First-principles data

Task: estimate the SCAN+rVV10 result for CoCu (No. 221) (at 10 GPa) (remark: doubtful: it includes the strain energy of another functional's geometry).
Answer: enthalpy difference with respect to the P-3m1 structure 273.9 meV atom⁻¹